First-principles data

Compound & Symmetry & System & observed & Functional & Remark & Result \\
\hline
InSb2Te3Se & Pm & - & - & PET-MAD-S 1.6 (machine-learned potential) & doubtful: it includes the strain energy of another functional's geometry & enthalpy of mixing ΔH_mix from the R-3m end members InSb₂Te₄ and InSb₂Se₄ 4.732 meV/atom \\
BiSb5Te9 & P3m1 & neutral Bi-on-Sb antisite (site 1 of 5), 45-atom cell, from the pure elements & - & SCAN & doubtful: it includes the strain energy of another functional's geometry & defect formation energy -0.11 eV \\
tetragonal V₄SiSb₂ & No. 140 & (101)-oriented surface, 8.4 Å thin film & - & MACE-MPA-0 (machine-learned potential) & - & specific surface energy 1.42 J/m^2 \\
trigonal Hf₂CoCuGe₂ & No. 156 & - & - & PET-OMat-S (machine-learned potential) & - & mean atomic volume 15.9 A^3/atom \\
Pb4Si4Ge5C3 & Imm2 & - & - & r2SCAN meta-GGA & - & formation energy 0.50 eV atom⁻¹ \\
triclinic TiRhPtPd & No. 2 & - & - & HISS+SOC & - & mean atomic volume 14.3 A^3/atom \\
tetragonal Y₄AgIn & No. 123 & Pt_Ag, 1-in-4 replacement & - & DFT (PBEsol) & - & substitution energy E_sub -1.64 eV \\
D022 TiAl₃ & - & Sb_Ti, x_Sb = 11.1% & - & rMS-RPBEl & - & density of states within about 0.4 eV of the Fermi energy 0.409 states/eV per atom \\
rhombohedral ordered In₃Se₁.₅S₂.₅ & No. 160 & Al_In (next to 4 S), 1-in-12 replacement & - & HSE06 hybrid DFT & - & substitution energy E_sub -1.15 eV \\
orthorhombic Ag₂SeO₄ & No. 70 & - & - & r2SCAN meta-GGA & - & theoretical largest energy gap near the Fermi level 0.910 eV; theoretical HOMO-LUMO gap 0.910 eV \\
monoclinic Sc₂Ga₃AlN₆ & No. 12 & - & - & r2SCAN+SOC & - & mean atomic volume 9.9 A^3/atom \\
monoclinic Ti₃B₄ & No. 12 & Au_Ti (7-fold site), 1-in-15 replacement & - & DFT (PBEsol) & - & substitution energy E_sub 2.65 eV \\
hexagonal Pt₃In & No. 194 & (0001)-oriented surface, 11.5 Å thin film & - & HSE06 hybrid DFT & - & WF 5.15 eV \\
hexagonal CsVCl₃ & No. 194 & - & ordered moment = 1.9 μB (CsNiCl3 type, single crystal, for V, extrapolated to 0 K) & r2SCAN+rVV10 & not the ground state & largest atomic spin magnetic moment 2.619 μB \\
1T-PtSe₂ & No. 164 & Sn_Pt, 1-in-9 replacement & - & DFT-LDA & - & density of states within about 0.4 eV of the Fermi energy 0.177 states/eV per atom \\
rhombohedral Ru₄Ir & No. 166 & Pt_Ir, 1-in-7 replacement & - & BEEF-vdW & doubtful: it includes the strain energy of another functional's geometry & substitution energy E_sub 0.17 eV \\
orthorhombic Hf₃SiN & No. 63 & (110)-oriented surface, 9.6 Å thin film & - & r2SCAN meta-GGA & - & WF 3.69 eV \\
Ti2MoC2Si & P3m1 & Ge substituting for Si (6-fold site), 1 in 8 & - & HSE06 hybrid DFT & doubtful: the cells may differ in a second way, such as a distortion that only some of them made, so their differences needn't come from the stated change & substitution energy E_sub 0.08 eV \\
monoclinic Ba₂V₂O₇ & No. 12 & - & - & PET-OMAD-S (machine-learned potential) & - & mean atomic volume 18.2 A^3/atom \\
Co2V2O7 & C2/m & (010) surface, 8.5 Å film & - & DFT (PBEsol) & - & density of states within about 0.2 eV of the Fermi energy 0.592 states/eV per atom; spin polarisation of the electronic states near the Fermi level -99.97 %; largest atomic spin magnetic moment 2.455 μB \\
orthorhombic VZn₃Pt₅ & No. 44 & - & - & r2SCAN+rVV10 & doubtful: the cells may be in different spin or electronic states, so their differences needn't come from the stated change & mean atomic volume 14.3 A^3/atom \\
CsNa2Bi & R-3m & neutral Cs vacancy, 32-atom cell, from the pure elements & - & DFT (PBEsol) & - & defect formation energy 1.36 eV \\
monoclinic BeZnCd₈S₄Te₆ & No. 6 & - & - & r2SCAN meta-GGA & - & formation energy -0.61 eV atom⁻¹ \\
tetragonal La₂SbO₂ & No. 139 & (101)-oriented surface, 11.5 Å thin film & - & r2SCAN+SOC & doubtful: the cells may differ in a second way, such as a distortion that only some of them made, so their differences needn't come from the stated change & WF 1.95 eV \\